compound & symmetry & system & theory & remark & result \\
\hline
Y5Rh2Au & Fmmm & - & HSE06 & - & average DOS within approximately ±0.4 eV of the Fermi level 0.672 states/eV per atom \\
CuPtF₆ & R3̄ & rhodium-on-platinum substitution, on 1 of 4 sublattice sites & r2SCAN+D3(BJ)-ATM & - & average DOS within approximately ±0.4 eV of the Fermi level 0.344 states/eV per atom; electron spin polarization in an energy window around EF -73.40 %; net μ_spin per cell 4.998 μB; maximum local spin moment 0.859 μB \\
Hf₂Ta₅MoC₆ & P1 & neutral molybdenum-on-hafnium antisite (site 2 of 2), 28-atom supercell & r2SCAN & - & average DOS within approximately ±0.4 eV of the Fermi level 0.331 states/eV per atom \\
V₂PdAgS₄ & P3̄m1 & neutral vanadium-on-silver antisite, 32-atom supercell & v2-sregTM & - & average DOS within approximately ±0.4 eV of the Fermi level 0.509 states/eV per atom; electron spin polarization in an energy window around EF 14.33 %; net μ_spin per cell 3.43 μB; maximum local spin moment 2.743 μB \\
HfPd₃Te₇Se & P3m1 & lead-on-palladium substitution (site 3 of 3), on 1 of 9 sublattice sites & r2SCAN & - & average DOS within approximately ±0.4 eV of the Fermi level 0.376 states/eV per atom \\
Pt2NiCu5 & Pbam & neutral Cu-on-Pt antisite, 32-atom cell & r2SCAN & - & average DOS within approximately ±0.4 eV of the Fermi level 0.655 states/eV per atom \\
Pt₅TlAs & P4/mmm & neutral vacancy on the platinum sublattice (12-fold site), 28-atom supercell & PBEsol & - & average DOS within approximately ±0.4 eV of the Fermi level 0.277 states/eV per atom \\
PdZn2F6 & P-31m & - & r2SCAN & doubtful: a missing or small moment may come from starting with too little spin, or none & average DOS within approximately ±0.4 eV of the Fermi level 0.570 states/eV per atom \\
Sn3Se4 & R-3m & neutral O interstitial, 28-atom cell & r2SCAN+rVV10 & - & average DOS within approximately ±0.4 eV of the Fermi level 0.340 states/eV per atom \\
Sc4AgAl3 & Pmmm & La substituting for Sc (next to 8 Al), 1 in 16 & r2SCAN+SOC & - & average DOS within approximately ±0.4 eV of the Fermi level 0.633 states/eV per atom \\
Ti₅MoCu₂ & I4/mmm & neutral vacancy on the copper sublattice, 32-atom supercell & r2SCAN & - & average DOS within approximately ±0.4 eV of the Fermi level 1.273 states/eV per atom \\
Ti₄SnSiN₂ & P6̄m2 & phosphorus-on-nitrogen substitution, on 1 of 8 sublattice sites & LDA & - & average DOS within approximately ±0.4 eV of the Fermi level 0.614 states/eV per atom \\
Al₄Ti₃C₆ & R3̄m & - & HSE06 & - & average DOS within approximately ±0.4 eV of the Fermi level 0.107 states/eV per atom \\
In₃Au₃PdSn₂ & P3m1 & antimony-on-tin substitution (10-fold site), on 1 of 8 sublattice sites & PBEsol & - & average DOS within approximately ±0.4 eV of the Fermi level 0.364 states/eV per atom \\
TiNbCSn & P6̄m2 & - & LDA & - & average DOS within approximately ±0.4 eV of the Fermi level 0.545 states/eV per atom \\
CrAl & P4/nmm & neutral H interstitial, 32-atom cell & PBEsol & - & average DOS within approximately ±0.4 eV of the Fermi level 0.538 states/eV per atom \\